DFT results

monoclinic Ge1 Mg1 O3 (space group Cm, monoclinic) / rigid-ion Morse (force field) / min. optical phonon freq. at Γ (imag. as negative): 99.56 cm-1
famatinite (Cu₃SbS₄), +3% (100) biaxial strain, out-of-plane dimension fixed / DFT-r2SCAN (remark: doubtful) / strain energy Es: 16.13 meV/atom
tetragonal Ge1 In1 Sb1 Se4 (space group I4̄m2, tetragonal) / DFT-PBEsol (remark: doubtful) / density of states N(E) averaged over approximately EF ± 0.2 eV: 0.153 states/eV per atom
tetragonal KScFe₂O₄ (potassium scandium iron oxide) (space group P4/mmm, tetragonal) / PET-OMat-S (machine-learned potential) / min. optical phonon freq. at Γ (imag. as negative): -145.5 cm-1
monoclinic TaIrO₄ (tantalum iridium oxide) (space group P2₁/c, monoclinic), under an applied pressure of 5 GPa / r2SCAN+D3(BJ)-ATM / theoretical min. direct gap: 1.076 eV
tetragonal O8 Sc1 Si2 Ta1 (space group I4̄m2, tetragonal) / DFT (LDA) / C13: 160.3 GPa / C33: 515.8 GPa / C44: 114.7 GPa / Poisson's ratio (Hill): 0.298 / longitudinal sound velocity vl (polycrystalline): 8.473 km s⁻¹ / transverse sound velocity vt of the polycrystalline aggregate: 4.544 km s⁻¹
antifluorite K₂SnCl₆, ε_biax = +2.25% in the (001) plane / PET-MAD-S 1.6 (machine-learned potential) / min. optical phonon freq. at Γ (imag. as negative): -41.01 cm-1
SnPbGe2 (space group P-4m2), -1.5% biaxial strain in the (110) plane, other dimensions held / DFT-PBEsol / mean NN distance: 2.649 angstrom / shortest Pb–X distance (X in the first shell): 2.687 angstrom / longest Pb bond length in the first coordination shell: 2.687 angstrom